Within PET-OMat-S (machine-learned potential), a neutral copper-on-aluminum antisite defect (site 3 of 3) in La2AgCu3Al4 in P-4m2 (30-atom supercell, referenced to the pure elements) is found to have a defect formation energy of 0.90 eV.
Within DFT (PBEsol), selenium incorporated on the tellurium sublattice (3-fold site) in Rh5Te8 in P-3m1 (on 1 of 16 sublattice sites) is found to have a mean density of states in a window of roughly ±0.4 eV centred on EF of 0.533 states/eV per atom.